Simulation summary

ordered CaIn0.2Ga0.8 (space group P4/mmm) was studied in r2SCAN meta-GGA, where its hyperbolic spectral bandwidth Δ(ħω) equals 0.00 eV and its avg. Im ε_inter for λ from 800 to 2500 nm equals 15.
Within r2SCAN meta-GGA, CaCu9Sn2 (space group P4/mbm) is found to have a hyperbolic spectral bandwidth Δ(ħω) of 0.00 eV and an avg. Im ε_inter for λ from 800 to 2500 nm of 60.
Within r2SCAN meta-GGA, YPt2Al3 (space group C2/m) is found to have a hyperbolic spectral bandwidth Δ(ħω) of 0.00 eV and an avg. Im ε_inter for λ from 800 to 2500 nm of 45.
ordered LaIn0.8Ga0.2 (space group P4/mmm) was studied in r2SCAN meta-GGA, where its hyperbolic spectral bandwidth Δ(ħω) equals 0.00 eV and its avg. Im ε_inter for λ from 800 to 2500 nm equals 41.
Within r2SCAN meta-GGA, Zr6NiS2 (space group P-62m) is found to have a hyperbolic spectral bandwidth Δ(ħω) of 0.00 eV and an avg. Im ε_inter for λ from 800 to 2500 nm of 43.
Within r2SCAN meta-GGA, LaPtZn2Ga (space group Imm2) is found to have a hyperbolic spectral bandwidth Δ(ħω) of 0.00 eV and an avg. Im ε_inter for λ from 800 to 2500 nm of 45.
Within r2SCAN meta-GGA, Ba2Ag3P4 (space group Ibam) is found to have a hyperbolic spectral bandwidth Δ(ħω) of 0.00 eV and an avg. Im ε_inter for λ from 800 to 2500 nm of 4.1.
CaInGaSn (space group Pmmm) was studied in r2SCAN meta-GGA, where its hyperbolic spectral bandwidth Δ(ħω) equals 0.00 eV and its avg. Im ε_inter for λ from 800 to 2500 nm equals 48.
Ba2Au3GaAl4 (space group P-4m2) was studied in r2SCAN meta-GGA, where its hyperbolic spectral bandwidth Δ(ħω) equals 0.00 eV and its avg. Im ε_inter for λ from 800 to 2500 nm equals 33.
Within r2SCAN meta-GGA, Ni2PdZn8 (space group C2/m) is found to have a hyperbolic spectral bandwidth Δ(ħω) of 0.00 eV and an avg. Im ε_inter for λ from 800 to 2500 nm of 34.
La6CSe5 (space group C2/m) was studied in r²SCAN+rVV10, where its hyperbolic spectral bandwidth Δ(ħω) equals 0.00 eV and its avg. Im ε_inter for λ from 800 to 2500 nm equals 8.1.
Within r2SCAN meta-GGA, MgAg5 (space group R32) is found to have a hyperbolic spectral bandwidth Δ(ħω) of 0.00 eV and an avg. Im ε_inter for λ from 800 to 2500 nm of 17.
Sc3Ni (space group Immm) was studied in r2SCAN meta-GGA, where its hyperbolic spectral bandwidth Δ(ħω) equals 0.00 eV and its avg. Im ε_inter for λ from 800 to 2500 nm equals 26.
ordered Ta0.5Nb0.5Te2 (space group P-6m2) was studied in r²SCAN+rVV10, where its hyperbolic spectral bandwidth Δ(ħω) equals 0.05 eV and its avg. Im ε_inter for λ from 800 to 2500 nm equals 6.3.
La2RuAuIn (space group P21/m) was studied in r2SCAN meta-GGA, where its hyperbolic spectral bandwidth Δ(ħω) equals 0.00 eV and its avg. Im ε_inter for λ from 800 to 2500 nm equals 39.
Within r2SCAN meta-GGA, La2AgAu3Zn4 (space group P-4m2) is found to have a hyperbolic spectral bandwidth Δ(ħω) of 0.00 eV and an avg. Im ε_inter for λ from 800 to 2500 nm of 44.